Calculated properties

## monoclinic Hf5MoN6 in C2/m, #12
r2SCAN results
real part of the dielectric constant at a wavelength of 633 nm: -17
imaginary dielectric function ε2(633 nm): 27

## BaAuZnGa2 in I-4m2
r2SCAN results
real part of the dielectric constant at a wavelength of 633 nm: -1.8
imaginary dielectric function ε2(633 nm): 20

## cubic Zr3Ga in Pm-3n, #223
r2SCAN results
real part of the dielectric constant at a wavelength of 633 nm: -6.0
imaginary dielectric function ε2(633 nm): 23

## BaTe3 in Pmma
r²SCAN+rVV10 results
real part of the dielectric constant at a wavelength of 633 nm: -0.67
imaginary dielectric function ε2(633 nm): 8.4

## orthorhombic Ti3PdN in Cmcm, #63
r2SCAN results
real part of the dielectric constant at a wavelength of 633 nm: -2.5
imaginary dielectric function ε2(633 nm): 22

## CaGa2 in Imma
r2SCAN results
real part of the dielectric constant at a wavelength of 633 nm: 11
imaginary dielectric function ε2(633 nm): 26

## orthorhombic Y2IrPtGa4 in Amm2, #38
r2SCAN results
real part of the dielectric constant at a wavelength of 633 nm: 0.54
imaginary dielectric function ε2(633 nm): 22

## orthorhombic dimolybdenum carbide in Pnnm, #58
r2SCAN results
real part of the dielectric constant at a wavelength of 633 nm: -1.5
imaginary dielectric function ε2(633 nm): 23

## cubic Ba2ScCmO6 in Fm-3m, #225
r2SCAN results
real part of the dielectric constant at a wavelength of 633 nm: 2.8
imaginary dielectric function ε2(633 nm): 1.6

## tetragonal Mg5Ag4Ga in P4/mmm, #123
r2SCAN results
real part of the dielectric constant at a wavelength of 633 nm: -19
imaginary dielectric function ε2(633 nm): 17

## Ti6CN in C2/m
r2SCAN results
real part of the dielectric constant at a wavelength of 633 nm: 1.4
imaginary dielectric function ε2(633 nm): 19

## Ca2ZnGa in P4/mmm
r2SCAN results
real part of the dielectric constant at a wavelength of 633 nm: -7.6
imaginary dielectric function ε2(633 nm): 12